DFT results

Compound & Space group & Functional & Result \\
\hline
Hg2GeSiP4 & No. 82 & DFT (r2SCAN) & refractive indices for light polarised (across c) 3.629; refractive indices for light polarised (along c) 3.588 \\
CuBe2GaTe4 & No. 121 & DFT (r2SCAN) & refractive indices for light polarised (across c) 2.945; refractive indices for light polarised (along c) 2.940 \\
Ag2SiTe3 & Cc & DFT (r2SCAN) & refractive indices for light polarised (at θ = 75° from z and φ = 0° from x) 3.149; refractive indices for light polarised (along b) 3.290; refractive indices for light polarised (along c) 3.408 \\
Na2UTeO7 & No. 40 & DFT (r2SCAN) & refractive indices for light polarised (along a) 1.958; refractive indices for light polarised (along b) 1.975; refractive indices for light polarised (along c) 1.861 \\
KZnBe3F9 & No. 188 & DFT (r2SCAN) & refractive indices for light polarised (across c) 1.365; refractive indices for light polarised (along c) 1.360 \\
Ag4HfTe4 & I-42m & DFT (r2SCAN) & refractive indices for light polarised (across c) 2.801; refractive indices for light polarised (along c) 2.802 \\
Mg2HfSnO6 & R3 & DFT (r2SCAN) & refractive indices for light polarised (across c) 1.942; refractive indices for light polarised (along c) 1.924 \\
Na2NiO2 & Cmc21 & r²SCAN and r²SCAN+U & refractive indices for light polarised (along a) 2.210; refractive indices for light polarised (along b) 1.878; refractive indices for light polarised (along c) 1.884 \\